r²SCAN gives a Ga atom (bonded to 5 O; to 4 O without the defect; 3.84 Å from the defect) at an O vacancy (charge +2; the missing O was bonded to 3 Ga; nearest metals Ga at 1.8 Å, Ga at 1.9 Å, Ga at 2.6 Å, Ga at 3.2 Å and Ga at 3.3 Å) in amorphous GaZnO_x (Ga/Zn = 5/1) (remark: such values missed their lab check; a learned potential made the glass; includes a lasting rearrangement of the glass) a quadrupole coupling C_Q of ⁷¹Ga of 28.2 MHz and a field-gradient asymmetry η of 0.47.
LAK on r2SCAN geometries predicts that a Ga atom (bonded to 4 O at 1.82 to 1.83 Å) in In-Ga-Zn oxide (amorphous, 3:2:1 metal atomic ratio) (quenched structure 8, no defects) (remark: such values missed their lab check; a learned potential made the glass) has a quadrupole coupling C_Q of ⁷¹Ga of 10.0 MHz.
HSE06 on r2SCAN geometries predicts that a Ga atom (bonded to 5 O; 3.03 Å from the defect) at interstitial H (charge -1; as H on metal; nearest metals In at 1.8 Å, Ga at 2.5 Å, Ga at 2.7 Å, Ga at 2.9 Å and Ga at 3.0 Å) in amorphous InGaO_x (In/Ga = 1/5) (remark: such values missed their lab check; a learned potential made the glass; usually not the lowest form at this charge) has a quadrupole coupling C_Q of ⁷¹Ga of -17.9 MHz.
r2SCAN with semicore states predicts that a Ga atom (bonded to 4 O at 1.85 to 1.87 Å) in amorphous InGaO_x (In/Ga = 1/1) (quenched structure 5, no defects) (remark: such values missed their lab check; a learned potential made the glass; the sign means little, as η is near 1) has a quadrupole coupling C_Q of ⁷¹Ga of -11.5 MHz.
r2SCAN with semicore states predicts that a Ga atom (bonded to 4 O at 1.79 to 1.98 Å) in amorphous Ga-Zn oxide (Ga:Zn = 1:1) (defect-free, quenched sample 5) (remark: such values missed their lab check; a learned potential made the glass) has a quadrupole coupling C_Q of ⁷¹Ga of -28.2 MHz.
HSE06 on r2SCAN geometries gives a Ga atom (bonded to 5 O; 3.61 Å from the defect) at an O vacancy holding one H (charge +1; as H on metal; the missing O was bonded to 3 Ga; nearest metals Ga at 1.8 Å, Ga at 2.2 Å, Ga at 2.3 Å, Ga at 3.1 Å and Ga at 3.6 Å) in Ga2O3 in the amorphous phase (remark: such values missed their lab check; a learned potential made the glass; the sign means little, as η is near 1) a quadrupole coupling C_Q of ⁷¹Ga of 6.2 MHz.
r²SCAN predicts that a Ga atom (bonded to 4 O; 3.00 Å from the defect) at interstitial H (charge +1; as a hydroxyl; nearest metals Ga at 2.3 Å, Ga at 2.7 Å, In at 2.7 Å, Ga at 2.8 Å and Ga at 2.9 Å) in amorphous InGaO_x (In/Ga = 1/2) (remark: such values missed their lab check; a learned potential made the glass; includes a lasting rearrangement of the glass) has a quadrupole coupling C_Q of ⁷¹Ga of 7.8 MHz and a field-gradient asymmetry η of 0.78.
r²SCAN predicts that a Ga atom (neighbours O at 1.87, 1.90, 1.93 and 2.06 Å; H at 1.75 Å; nearest metal In at 3.17 Å; 1.75 Å from the defect) at an O vacancy holding two H (charge +2; as one H on metal and a hydroxyl; the missing O was bonded to 1 In and 2 Ga; nearest metals Ga at 1.8 Å, Ga at 2.0 Å, In at 2.6 Å, In at 3.3 Å and In at 3.3 Å) in amorphous InGaO_x (In/Ga = 2/1) (remark: such values missed their lab check; a learned potential made the glass; includes a lasting rearrangement of the glass) has a quadrupole coupling C_Q of ⁷¹Ga of 23.4 MHz and a field-gradient asymmetry η of 0.63.
r²SCAN gives a Ga atom (bonded to 4 O and 1 H; to 4 O without the defect; 1.75 Å from the defect) at an O vacancy holding one H (charge +1; as H on metal; the missing O was bonded to 2 Ga and 1 Zn; nearest metals Ga at 1.7 Å, Zn at 2.2 Å, Ga at 2.2 Å, Zn at 2.8 Å and Ga at 3.2 Å) in In-Ga-Zn oxide (amorphous, 2:3:1 metal atomic ratio) (remark: such values missed their lab check; a learned potential made the glass; includes a lasting rearrangement of the glass) a quadrupole coupling C_Q of ⁷¹Ga of -17.9 MHz and a field-gradient asymmetry η of 0.64.
r²SCAN gives a Ga atom (bonded to 4 O; 3.17 Å from the defect) at an O vacancy (charge +2; the missing O was bonded to 1 In and 2 Ga; nearest metals Ga at 1.8 Å, In at 2.4 Å, Ga at 2.7 Å, Ga at 3.2 Å and In at 3.6 Å) in In-Ga-Zn oxide (amorphous, 1:1:2 metal atomic ratio) (remark: such values missed their lab check; a learned potential made the glass) a quadrupole coupling C_Q of ⁷¹Ga of 19.6 MHz and a field-gradient asymmetry η of 0.80.
r2SCAN with semicore states gives a Ga atom (bonded to 4 O at 1.78 to 1.88 Å) in amorphous GaZnO_x (Ga/Zn = 2/1) (quenched structure 4, no defects) (remark: such values missed their lab check; a learned potential made the glass) a quadrupole coupling C_Q of ⁷¹Ga of 31.5 MHz.
LAK on r2SCAN geometries predicts that a Ga atom (bonded to 4 O; 3.47 Å from the defect) at interstitial H (charge +1; as a hydroxyl; nearest metals Zn at 2.5 Å, Zn at 2.5 Å, In at 2.6 Å, In at 2.7 Å and In at 2.8 Å) in amorphous In-Ga-Zn oxide (In:Ga:Zn = 1:3:2) (remark: such values missed their lab check; a learned potential made the glass) has a quadrupole coupling C_Q of ⁷¹Ga of 11.0 MHz.
LAK on r2SCAN geometries gives a Ga atom (bonded to 4 O; 3.68 Å from the defect) at an O vacancy (charge 0; the missing O was bonded to 2 Ga and 1 Zn; nearest metals Ga at 1.0 Å, Ga at 2.0 Å, Zn at 2.4 Å, Zn at 3.1 Å and Zn at 3.6 Å) in In-Ga-Zn oxide (amorphous, 1:3:6 metal atomic ratio) (remark: such values missed their lab check; a learned potential made the glass) a quadrupole coupling C_Q of ⁷¹Ga of -11.8 MHz.
LAK on r2SCAN geometries predicts that a Ga atom (bonded to 4 O at 1.82 to 1.87 Å) in amorphous In-Ga-Zn oxide (In:Ga:Zn = 10:1:1) (defect-free, quenched sample 7) (remark: such values missed their lab check; a learned potential made the glass) has a quadrupole coupling C_Q of ⁷¹Ga of -11.0 MHz.
LAK on r2SCAN geometries gives a Ga atom (bonded to 4 O; 3.11 Å from the defect) at an O vacancy with one H 4.0 Å away (charge +1; as H on metal; the missing O was bonded to 1 In and 2 Zn; the metals nearest to the vacant site are Zn at 1.8 Å, In at 2.2 Å, Zn at 2.3 Å, In at 2.8 Å and Ga at 3.1 Å) in amorphous InGaZnO4 generated with a cooling rate of 270 K/ps (remark: such values missed their lab check; a learned potential made the glass; includes a lasting rearrangement of the glass) a quadrupole coupling C_Q of ⁷¹Ga of -20.0 MHz.
r²SCAN gives a Ga atom (bonded to 5 O; 3.77 Å from the defect) at an O vacancy with one H 2.6 Å away (charge -1; as H on metal; the missing O was bonded to 4 Zn; the metals nearest to the vacant site are Zn at 1.5 Å, Zn at 1.6 Å, Zn at 1.8 Å, Zn at 2.1 Å and Zn at 3.5 Å) in amorphous GaZnO_x (Ga/Zn = 1/2) (remark: such values missed their lab check; a learned potential made the glass; metals trap two of the electrons, and in HSE06 such forms are almost never as stable as charge +1) a quadrupole coupling C_Q of ⁷¹Ga of 20.4 MHz and a field-gradient asymmetry η of 0.69.
LAK on r2SCAN geometries predicts that a Ga atom (bonded to 5 O; 2.61 Å from the defect) at an O vacancy (charge +2; the missing O was bonded to 3 In and 1 Ga; nearest metals In at 2.1 Å, In at 2.2 Å, In at 2.6 Å, Ga at 2.6 Å and In at 3.6 Å) in amorphous InGaO_x (In/Ga = 3/1) (remark: such values missed their lab check; a learned potential made the glass) has a quadrupole coupling C_Q of ⁷¹Ga of -17.9 MHz.
r²SCAN gives a Ga atom (neighbours O at 1.82, 1.82, 1.89 and 1.93 Å; nearest metal Ga at 2.99 Å; 2.37 Å from the defect) at interstitial H (charge +1; as a hydroxyl; nearest metals Ga at 2.3 Å, Ga at 2.4 Å, Ga at 2.7 Å, Ga at 3.0 Å and Ga at 3.0 Å) in In-Ga-Zn oxide (amorphous, 1:4:1 metal atomic ratio) (remark: such values missed their lab check; a learned potential made the glass) a quadrupole coupling C_Q of ⁷¹Ga of -19.3 MHz and a field-gradient asymmetry η of 0.51.